First-principles data

Crystal & Symmetry & Method & Computed E$_{g}$ [eV] \\
\hline
Hg$_{2}$Mg$_{3}$S$_{6}$Zn & P3m1 & rSCAN & 1.43 \\